Computed values

Formula; Space group; Case; Functional; Remark; Result; experiment
tantalum silicide TaSi2; Fddd, orthorhombic; (001) surface plane, 13.0 Å thick film; PET-OMAD-S (machine-learned potential); -; surface energy 2.2 J m-2; -
zirconium tantalum niobium nitride Zr2TaNb2N5; Imm2, orthorhombic; -; r²SCAN; -; formation energy per atom -1.5 eV/atom; -
O3-TiNaO2; -; -; LDA; doubtful; largest single-site spin moment (m_max) 0.000 Bohr magnetons; -
SnSe2; Fd-3m; -; PBE; -; calculated E_g^dir 0.500 eV; SnSe2 (CdI2 type (C6), P-3m1): smallest direct gap 1.62 eV (direct transition, optical absorption)
1T-PtSe2; P-3m1; sheet, 2 layers; PBE+D3(BJ); -; cleavage energy 0.7 J m-2; -
In3TeSeS; -; 2D sheet; PBEsol; doubtful; E_vac − E_CBM 4.5 eV; -
ordered BiSbS0.5Te2Se0.5; Cm, monoclinic; -; rVV10; doubtful: it includes the strain energy of another functional's geometry; formation energy per atom -0.2 eV/atom; -
cubic SrF2; Fm-3m; (110) surface, 12.2 Å film; HSE06@PBE; -; calculated energy band gap 7.5 eV; -